Computed values

protolytic elimination of HI from TiI4 + CH3SH to form Ti(CH3S)I3 in the gas phase; CCSD(T)//ωB97X-D3(BJ) (remark: the same calculation in ωB97M-V missed its lab check on transition metals' reaction enthalpies); ΔH_rxn at 298 K: 37.8 kJ/mol
a-In-Zn-O (cation ratio In:Zn = 2:1), O atom (bonded to 4 In; 2.84 Å from the defect) at an O vacancy (charge +2; the missing O was bonded to 3 In; nearest metals In at 2.4 Å, In at 2.5 Å, Zn at 2.8 Å, In at 3.2 Å and In at 3.4 Å); LAK on r²SCAN geometries (remark: such values missed their lab check; a learned potential made the glass); ¹⁷O QCC (C_Q): 3.24 MHz
α-cristobalite SiO2(101) with 4.9 single silanols per nm², Mn atom (in CHMnO2; bonded to O, and to 3 O of the surface) of the adsorbed product of the step O-Mn(EtCp)* + HCOOH → O-Mn(O2CH)* + EtCpH (earlier: Mn(EtCp)2 binds at O-H and loses EtCp as EtCpH), coverage 0.61 per nm²; r²SCAN on r²SCAN+rVV10 geometries (remark: the product may have lower forms); initial-state Bader charge of Mn (no core hole): 1.52 e; ground-state μ_spin(Mn): 4.32 μB
wurtzite AlN (space group P63mc), Ca on Al's site next to Zn on Al's site, charge -1, spin 1/2, about Cs symmetry, nucleus: Al with 4 N at 1.88 to 1.90 Å, 3.21 Å from the atom with the most spin; HSE06 hybrid DFT; quadrupole coupling constant C_Q(²⁷Al): 2.12 MHz; asymmetry parameter η: 0.24; spin density integrated over the atom's Voronoi cell: -0.001 electrons
HCl-induced Hf–N bond rupture in the oxidized hafnium nitride surface model HfF3-NHHf(OH)3 under aqueous conditions, explicit solvation by 3 extra waters, 1 molar etchant in preassociated form, bond from metal to entering group formed first; PBE0-D3(BJ)/SMD//B3LYP-D4 (remark: this method missed its lab check; the change with temperature is unreliable; the metal has fewer neighbors than in many solids, so may react far more easily than its film; the metal may hold too few waters; ωB97M-V's barriers on metals are below measured ones; forms with a further bridge, which can be much lower, were left out); log10 of the Eyring rate constant per bond (s⁻¹) at 80 °C and 1 M preassociated etchant: 3.9
amorphous InGaZnO4 of low density (4.75 g/cm³), O atom (of a hydroxyl; neighbours Ga at 2.05 Å (which has 5 O), Zn at 2.15 Å (4 O), In at 2.33 Å (5 O); H at 0.972 Å; 0.97 Å from the defect) at interstitial H (charge +1; as a hydroxyl; nearest metals Ga at 2.4 Å, Zn at 2.6 Å, In at 2.7 Å, Ga at 3.2 Å and Zn at 3.3 Å), 1 eV broadening, energy scale calibrated to ZnO's measured peak; r²SCAN with a full core hole (remark: such values missed their lab check; a learned potential made the glass; includes a lasting rearrangement of the glass); onset energy of the oxygen K-edge NEXAFS spectrum at the 0.25 Mb level: 533.50 eV; spectral centroid E_c of the oxygen K-edge absorption in the range 528 to 548 eV: 539.09 eV; location of the 1st of 2 maxima in the O K-edge absorption cross-section: 536.3 eV; O K-edge absorption peak energy (2nd of 2 peaks): 539.1 eV
4H-SiC (space group P63mc), S on C's site next to a vacancy of Si, on the hexagonal site of C and the quasi-cubic site of Si, net spin 1 μB at charge -1 and 0 μB at charge -2; r2SCAN meta-GGA (remark: the carrier changes its orbital on the way; such barriers missed their lab check, and real ones can be far lower); classical electron capture barrier at charge -1 from the configuration coordinate diagram: 0.09 eV; Marcus activation energy for electron capture by the defect in charge state -1: 0.12 eV; Marcus-theory energy barrier to hole capture, initial charge -2: 1.80 eV
hexagonal La2O3 (space group P-3m1), vanadium (V, which isn't a vacancy) on La's site, net spin 0 μB at charge +2 and 1 μB at charge +1; HISS; generalised configuration coordinate offset ΔQ between the +2 and +1 charge states: 2.92 amu^½ Å; largest single-atom relaxation between charge states +2 and +1: 0.18 Å
clean Ru(0001) surface, band of the skeletal bend at N bonded to two C and two Ru (mixed with the skeletal bend at Ru bonded to N and 9 Ru; torsion of CH3 bonded to N; the lower in wavenumber of 2 such; one mode per cell) at the reacting site after the step Ta(NMe2)5 → Ta(NMe2)4* + NMe2*, cell covering 1.0 square nanometres; rev-vdW-DF2 (remark: such values missed their lab check in r2SCAN+rVV10; the product may have lower forms); wave number (harmonic): 315 1/cm
tetragonal MoSi2 (molybdenum silicide) (space group I4/mmm), solute Cd atoms, Δμ_i ≤ 0 and vacancy E_f ≥ 0 as the only bounds on the rich limits, no limits from other compounds; PBEsol on r²SCAN geometries (remark: the same calculation in r2SCAN missed its lab check; may not be converged with the cell's size; this route is in doubt); activation energy for Si-vacancy-mediated diffusion at equilibrium under Mo-rich conditions, referenced to the most stable site: 2.53 eV; equilibrium E_a for Si-vacancy-assisted diffusion from the ground-state site, Si-rich: 3.44 eV
hexagonal NbN (niobium nitride) (space group P-6m2), vacancy-assisted sodium migration, replacing niobium, with a niobium-site vacancy as its partner; r2SCAN meta-GGA (remark: this method missed its lab check; a structure wasn't relaxed in its final electronic state); activation energy of diffusion at a fixed vacancy concentration: 2.05 eV
Si3N4/Al0.25Ga0.75N (polar faces), Ga atom (bonded to 4 N at 1.92 to 1.95 Å; 2.2 Å from the defect's centre; 6.0 Å into the Al0.25Ga0.75N from the interface at the metal face (0001) of Al0.25Ga0.75N) at interstitial H (charge +1; 3.9 Å into the Al0.25Ga0.75N from the interface at the metal face (0001) of Al0.25Ga0.75N) in a stack; PBEsol ΔSCF on HSE06 geometries (remark: atoms' shifts narrowly missed their lab check; one small model of the interface); E_B(Ga 2p) − ⟨E_B⟩(Ga 2p inside defect-free Al0.25Ga0.75N): 0.41 eV; initial-state component of the Ga 2p binding-energy shift, referenced to the average peak position inside the pristine Al0.25Ga0.75N: 0.39 eV; Ga 2p CLS, final-state term (zero at the mean line inside defect-free Al0.25Ga0.75N): 0.02 eV
S diffusion away from the bulk at the Si-terminated CoSi2(111) surface, 2.0 S atoms/nm², from the lowest-energy site at a depth of 2.58–5.16 Å to the lowest-energy site within 2.58 Å below the surface; BEEF-vdW on rescaled rev-vdW-DF2 geometries (remark: not checked against measurements; the thin clean slab is slightly more stable with its upper planes slid; metastable, as a structure with a displaced host atom lies over 1 eV lower; the saddle leads to a state with a displaced host atom; not the effective barrier, as the route passes a lower minimum that would trap the atom); saddle-point energy relative to the initial site, ZPE not included: 0.23 eV
rock salt AlN with Zn on 8.33% of the cation sites and Ge on 8.33% of the cation sites, stress-free, one quasi-random Al40Zn4Ge4N48 cell; HSE06 on r²SCAN+rVV10 geometries (remark: not checked against measurements); VBM relative to wurtzite, aligned at the anions: 0.34 eV; conduction-band offset relative to the wurtzite phase, aligned at the anions: 0.11 eV
trigonal Ta2C (tantalum carbide) (space group P-3m1), vacancy-assisted bismuth migration, replacing tantalum, with a tantalum-site vacancy as its partner; optB86b-vdW on r²SCAN geometries (remark: not checked against measurements; activation energies built on it missed their lab check); migration barrier within the (001) plane: 5.36 eV; upper limit on the migration energy for diffusion in all three dimensions: 7.50 eV; maximum saddle-point energy of the dopant-moving jumps, with the lowest dopant–vacancy pair as zero: 5.36 eV
the aqueous cleavage of the Zn-S bond of Zn(OH)(H2O)2-SH (a cluster model of ZnS) by OH⁻, 3 further explicit waters, etchant at 1 mol/L, hydrolysis; r²SCAN-D4/SMD//B3LYP-D4 (remark: this method missed its lab check; the metal has fewer neighbors than in many solids, so may react far more easily than its film; the metal may hold too few waters; ωB97M-V's barriers on metals are below measured ones); Δ‡G at 25 °C (greatest increase from the reactants or any preceding local minimum): 61.1 kJ/mol; decadic logarithm of the Eyring–Polanyi rate per bond in s⁻¹ at 25 °C with etchant at 1 mol dm⁻³: 2.1
reaction [MoO2(C2O4)(H2O)2] + C2H2O4 ⇌ [MoO2(C2HO4)2(H2O)] + H2O in aqueous solution, ligand, in any protonation state: oxalate; r²SCAN-D4/SMD//B3LYP-D4 with 12 explicit outer waters (remark: not checked against measurements, and ωB97M-V/SMD's mean absolute error on binding constants is 2.5 log units); log_10 K (25 °C): -5.0
gaseous PH(NEt2)2, name: bis(diethylamino)phosphine; binary-encounter-Bethe (BEB) theory on G0W0 levels//ωB97X-D3(BJ) (remark: not checked against measurements); ionization rate constant K_iz for Maxwellian electrons at T_e = 2 eV: 1.1e-15 m³/s; ionization rate constant K_iz for Maxwellian electrons at T_e = 3 eV: 7.5e-15 m³/s; ionization rate constant K_iz for Maxwellian electrons at T_e = 5 eV: 4.6e-14 m³/s; ionization rate constant K_iz for Maxwellian electrons at T_e = 10 eV: 2.3e-13 m³/s
a single Re adatom on bare wurtzite ZnO(10-10), unreacted with the surface; r²SCAN+rVV10 (remark: this method missed its lab check; rests on an intact structure that is metastable against reacting with the surface); binding energy relative to the free atom (positive = bound): 2.16 eV
hydrogen-terminated germanium (111) with one hydrogen atom on every surface atom, band of the symmetric Si-C stretch of CH3 bonded to Si (one mode per cell) at the reacting site after the step Ge-H* + SiMe3(NMe2) → Ge-SiMe3* + HNMe2, cell covering 1.2 square nanometres; r²SCAN+rVV10 (remark: the product may have lower forms); wave number (harmonic): 631 1/cm; harmonic vibrational frequency upon H-to-D isotopic substitution: 565 1/cm
reaction Co(tmeda)Cl2* → Co(tmeda)Cl* + Cl* on Co/Si-terminated CoSi(100) precovered with 3.8 I per nm², 1.56 nm² cell, tmeda: tetramethylethylenediamine; harmonic transition-state theory on optB88-vdW//rev-vdW-DF2 (remark: the same calculation in rev-vdW-DF2 missed its lab check on clean surfaces' barriers; the search may have missed a lower arrangement of the layer; may be too fast, as any rise to the separated fragments isn't counted); log10 of the forward rate constant in s⁻¹ at 200 °C: 7.8; log10 of the forward rate constant in s⁻¹ at 300 °C: 8.6; log10 of the forward rate constant in s⁻¹ at 400 °C: 9.1
Cu (space group Fm-3m), ordered alloy formed by replacing 1 out of every 16 Cu atoms with Os, charge-neutral Cu15Os supercell (Im-3m); r2SCAN meta-GGA (remark: good to about 1 Å³); volume difference from the pure host crystal per osmium atom: 3.6 Å³
monoclinic HfO2, complex of a sulfur atom occupying an oxygen lattice site and a silicon atom occupying a hafnium lattice site, charge +1, spin 1/2, on the O site with 4 Hf at a mean 2.20 Å, about C1 symmetry, nucleus: O with 3 Hf at 2.04 to 2.18 Å, 2.74 Å from the atom with the most spin; r²SCAN on HSE06 geometries (remark: this charge is never the stable one); ¹⁷O C_Q: 1.07 MHz; spin density integrated over the atom's Voronoi cell: 0.013 electrons
substitutional F on the O site in amorphous In-Zn-O (In:Zn = 1:5), O site originally coordinated by four Zn atoms at 1.96, 1.99, 2.01 and 2.09 Å; r2SCAN meta-GGA (remark: a learned potential made the glass; not checked against measurements; one site in one model; one of its charges may have a lower form; in a larger cell the conduction band may take its electrons; includes a lasting rearrangement of the glass); (+1/-1) transition level below the conduction band: -1.55 eV
hafnon (HfSiO4), complex of a phosphorus atom occupying a silicon lattice site and a titanium atom occupying a hafnium lattice site, charge -2, spin 1/2, about C1 symmetry, nucleus: Si with 4 O at 1.62 to 1.63 Å, 3.46 Å from the atom with the most spin; HSE06 hybrid DFT (remark: the isotropic part lacks core polarization); isotropic hyperfine interaction with the ²⁹Si nucleus: -6.09 MHz; b(²⁹Si) (A∥ = a + 2b): -0.67 MHz
As-doped InGaZnO4 (R3m, 11.1% of Zn sites substituted, 1.4×10²¹ cm⁻³), crystal with Ga and Zn in separate layers, neutral periodic doping, lattice not relaxed after doping (undoped r2SCAN), site symmetry 1, without SOC; HSE06 on r²SCAN geometries (remark: this method missed its lab check; another form is close in energy, and other methods may prefer it); electron effective mass from the plasma frequency: 0.470 m_e; bare plasma frequency ω_p: 2.00 eV
amorphous Ga-Zn oxide (Ga:Zn = 2:1), Zn atom (bonded to 4 O; 3.13 Å from the defect) at interstitial H (charge -1; as H on metal; nearest metals Zn at 1.6 Å, Zn at 1.7 Å, Zn at 2.8 Å, Ga at 3.0 Å and Zn at 3.1 Å); r2SCAN meta-GGA (remark: not checked against measurements; a learned potential made the glass; usually not the lowest form at this charge; without the cell's charged background, about 0.2 eV higher per unit of positive charge; with the core hole its sign may differ); initial-state ΔBE(Zn 1s) vs. the Zn mean in the defect-free film: 0.08 eV; change in the atom's initial-state Zn 1s binding energy on introducing the defect: 0.05 eV
the gas-phase ligand exchange NbBr5 + SiH2I2 → NbBr4I + SiH2BrI; transition-state theory with Eckart tunneling on r²SCAN-D4//ωB97X-D3(BJ) (remark: not checked against measurements); log₁₀ of the rate coefficient in cm³ molecule⁻¹ s⁻¹ at 100 °C in the high-pressure limit: -26.3; log₁₀ of the rate coefficient in cm³ molecule⁻¹ s⁻¹ at 200 °C in the high-pressure limit: -24.1; log₁₀ of the rate coefficient in cm³ molecule⁻¹ s⁻¹ at 300 °C in the high-pressure limit: -22.6; log₁₀ of the rate coefficient in cm³ molecule⁻¹ s⁻¹ at 400 °C in the high-pressure limit: -21.6
transformation of Si(OH)3(OIn(OH)2(H2O)) into In(OH)2(OOH)(H2O) and Si(OH)4 by reaction with H2O2 under aqueous conditions, undissociated species, c = 1 mol/L, pure H2O as implicit solvent only; DLPNO-CCSD(T)/CBS//B3LYP-D4 plus ωB97M-V/SMD solvation (remark: checked against only a few measurements); Gibbs free energy of reaction at 25 °C: 27.3 kJ/mol
additional iridium atom in the amorphous SrTiO3 matrix, q = 0, ensemble mean over amorphous models, lowest-energy site in each; r2SCAN meta-GGA (remark: a learned potential made the glass); net atomic charge of Ir from Bader analysis: -0.08 e; net magnetic moment (spin): 1 μB
SrO-terminated tetragonal SrTiO3(001), initially clean, with 7.4 HCl nm⁻² adsorbed, removal of one surface atom as SrCl2(g), simulation cell with a 1.21 nm² cross-section parallel to the surface; rev-vdW-DF2//r²SCAN+rVV10 (remark: not checked against measurements; a rebuilt layer, which a real surface needn't reach; an upper bound); E_rem, lowest value among the sites found, any ligands sourced from the surface: 3.52 eV
cubic BAs (space group F-43m), Sb on B's site, in its lowest form at each charge; r2SCAN meta-GGA (remark: not checked against measurements); relaxation volume for q = +2, E_F at the VBM: 26.1 Å³; trace of the relaxation volume tensor for q = +2, E_F at the CBM: 23.9 Å³; dE_f/dε_∥ ((001) biaxial strain, tension positive, charge state +2, E_F = E_VBM): -353 meV/%; formation energy strain slope, uniaxial tension ∥ [110], q = +2, E_F − E_VBM = 0: -174 meV/%